Calculated properties

We ran r2SCAN+rVV10 on a free-standing (-111) film of 8 cation layers cut from monoclinic (P21/c) Hf0.5Zr0.5O2 (Hf and Zr in alternate planes, with 4 × (O replaced by 2 F) on each face per 44 Å² cell) (remark: the same calculation in HSE06 missed its lab check; the k-mesh can miss a band edge) and found that its bulk-based ionization potential (IP) of the surface with higher E$_{vac}$ is 9.93 eV and its E$_{vac}$ − E$_{VBM}$(bulk) on the side with the lower vacuum level is 9.61 eV.

When a free-standing (010) film of 6 cation layers cut from monoclinic (P21/c) HfO2 (with 1 × (O replaced by 2 Cl) on each face per 26 Å² cell) is calculated with one-shot HSE06 on r2SCAN+rVV10 orbitals and geometries (remark: not checked against measurements; the k-mesh can miss a band edge), the ionisation energy (mean of both faces) is 8.96 eV, the χ (mean of both faces) is 3.48 eV and the computed band-gap energy (counting any surface states) is 5.48 eV.

We ran r2SCAN+rVV10 on a free-standing (011) film of 8 cation layers cut from polar orthorhombic (Pca21) ZrO2 (polar axis c, at -3% biaxial strain, bare, faces named by its polarization as cut) (remark: not checked against measurements; the film left that phase as it relaxed, and what it became depends on the search; the k-mesh can miss a band edge) and found that its IE (positive polar face) is 5.95 eV, its ionization energy of the negative polar surface is 5.93 eV, its electron affinity (positive polarization face) is 2.06 eV, its electron affinity χ of the negatively poled surface is 2.05 eV and its computed band-gap energy (counting any surface states) is 3.88 eV.